Calculated properties

Within r2SCAN+rVV10, half-Heusler TiCoAs (pressurized to 10 GPa) is found to have a volume of 13.6 Å³/atom.
Within PET-MAD-S 1.6+D3(BJ) (machine-learned potential), ordered Rb0.5K0.5AlF4 in Cmmm is found to have a formation energy of -3.69 eV/atom.
Within DFT-PBE, LuGaGe in Imma (lattice parameters set to LuGaSn values) is found to have a density of states within about 0.2 eV of the Fermi level of 0.540 states/eV per atom.
Li2MgZrO4 in I-4m2 was studied in PET-MAD-S 1.6 (machine-learned potential) (remark: without LO-TO splitting), where its highest zone-center phonon equals 545 cm-1.
LiCaF3 in Cmcm was studied in DFT-PBEsol (remark: doubtful: it includes the strain energy of another functional's geometry), where its formation energy equals -3.33 eV/atom.
In experiments on unstrained AlF3 (R-3c), the band gap is 11.0 eV (approximate value). ReO3-type AlF3 (under biaxial strain of +2% in the (001) plane) was studied in GW (G0W0@PBE), where its calculated smallest direct gap equals 13.00 eV.
Within DFT (LDA), ZrTiSi2 in P-6m2 is found to have a volume of 17.1 Å³/atom.
Within HSE06@PBE, an atomically thin sheet of GaSe is found to have a calculated band gap of 2.61 eV.
Within DFT-PBEsol, ordered Hf0.25Zr0.375Ti0.375N in P2/m (under biaxial strain of -1.5% in the (001) plane) is found to have a volume of 10.6 Å³/atom.
Co2ZrSnH6 in Amm2 (ferromagnetically ordered) was studied in DFT-PBE, where its lattice constant a equals 4.566 Å, its lattice constant b equals 3.434 Å, its lattice constant c equals 11.26 Å, its density equals 6.279 g/cm³ and its mean distance to the nearest neighbour equals 1.737 Å.
VZn2Al in P4/mmm (-3% biaxial strain parallel to (100), zero out-of-plane strain) was studied in DFT (LDA), where its lowest optical phonon at the zone centre (negative if imaginary) equals 187.9 cm⁻¹.
CdMnGeO5 in C2/c was studied in PBE+U, where its largest spin moment on one atom equals 3.160 μB.
Mg2PBr in R3m was studied in r2SCAN+D3(BJ) (remark: doubtful), where its hole mass (harmonic mean over directions) equals 0.483 m_e.
Within PET-MAD-S 1.6 (machine-learned potential), rock-salt InSb in Fm-3m (uniaxial strain ∥ [111]: -0.5%) is found to have an energy relative to the unstrained cell of 0.108 meV/atom and a uniaxial stress, positive in tension of -0.235 GPa.
Within r2SCAN+D4, ordered Hg0.125Mg0.875Te in Pm is found to have an electron effective mass of 0.20 m_e.
Experiment gives SiC (3C, F-43m) a formation enthalpy of -62.7 kJ/mol (298 K). Within DFT-PBE, 2H-SiC in P63mc (initial structure: wurtzite) is found to have a formation energy of -0.27 eV/atom.